## FeTa2Te6 in C2/m
PET-OMat, harmonic, on a structure that the potential relaxed and DFT didn't results
lowest optical phonon at Γ (negative if imaginary) by a learned potential: 21 cm⁻¹
highest phonon at Γ without the LO shift by a learned potential: 251 cm⁻¹
lowest phonon among the waves that double the cell (negative if imaginary) by a learned potential: 7 cm⁻¹
most imaginary phonon (negative, or 0 if there is none) by a learned potential: 0 cm⁻¹
top of the phonon spectrum by a learned potential: 251 cm⁻¹
mean phonon frequency by a learned potential: 117 cm⁻¹